{"formula": "amorphous SiO2 surface with an OH density of 4.1 nm⁻²", "case": "reaction C8H11O2Si* + H2 → C8H12O2Si + H* at a full inhibitor layer of trimethoxy(phenyl)silane (bound by SiPh(OMe)3 + H* → SiC8H11O2* + CH4O; 2.1 per nm²), in-plane cell area 1.45 nm², pressure of the gas 10 Pa", "xc": "transition-state theory on r²SCAN+rVV10", "remark": "this method missed its lab check on layers' densities and losses; one patch of a glass that a learned potential made; the slab has a lower form", "base-10 logarithm of the product desorption rate constant in s⁻¹ at 250 °C": 12.6, "log10 γ (γ = reaction probability per collision) at 250 °C": -27.9}
{"formula": "amorphous Si3N4, surface groups: 4.3 NH2/nm² + 4.3 NH/nm²", "case": "reaction N-H* + MoCl5 → N-MoCl4* + HCl at a full inhibitor layer of butylamine (bound by BuNH2 → C4H11N*; 1.7 per nm²), in-plane cell area 1.16 nm², pressure of the gas 10 Pa", "xc": "transition-state theory on rev-vdW-DF2//r²SCAN+rVV10", "remark": "not checked against measurements; its edge-sharing tetrahedra may be unusually reactive; its electronic state is in doubt; one patch of a glass that a learned potential made; the separated products may be too high; the slab has a lower form; with estimated vibrations", "base-10 logarithm of the product desorption rate constant in s⁻¹ at 400 °C": 12.4}
{"formula": "Si(100)-(2×1), with one H on each dimer atom", "case": "reaction Si-H* + MoCl5 → Si-MoCl4* + HCl, 1.18 nm² cell, gas at 10 Pa", "xc": "transition-state theory on HSE06-D3(BJ)//r²SCAN+rVV10", "remark": "not checked against measurements; with estimated vibrations", "base-10 logarithm of the product desorption rate constant in s⁻¹ at 250 °C": 13.0}
{"formula": "amorphous Al2O3 with 7.2 OH per nm²", "case": "reaction C6H6N* + H* → aniline at a full inhibitor layer of aniline (bound by aniline + OH* → C6H6N* + H2O; 4.5 per nm²), 1.11 nm² cell", "xc": "transition-state theory on r²SCAN+rVV10", "remark": "this method missed its lab check on layers' densities and losses; one patch of a glass that a learned potential made; the slab has a lower form", "base-10 logarithm of the product desorption rate constant in s⁻¹ at 250 °C": 4.2}
{"formula": "amorphous HfO2 surface with an OH density of 6.7 nm⁻²", "case": "reaction C6H11O* + H2O → C6H12O + OH* at a full inhibitor layer of 3-hexyne (bound by hexyne + H* → C6H11*; 2.5 per nm²), in-plane cell area 1.19 nm², pressure of the gas 10 Pa", "xc": "transition-state theory on r²SCAN+rVV10", "remark": "this method missed its lab check on layers' densities and losses; one patch of a glass that a learned potential made", "base-10 logarithm of the product desorption rate constant in s⁻¹ at 250 °C": 12.6, "log10 γ (γ = reaction probability per collision) at 250 °C": -3.0}
{"formula": "clean W(110) surface", "case": "reaction C4H10N* → C4H9N + H* at a full inhibitor layer of butylamine (bound by BuNH2 → C4H10N* + ½ H2; 6.1 per nm²), 1.48 nm² periodic slab model", "xc": "transition-state theory on r²SCAN+rVV10", "remark": "this method missed its lab check on layers' densities and losses", "base-10 logarithm of the product desorption rate constant in s⁻¹ at 250 °C": 6.9}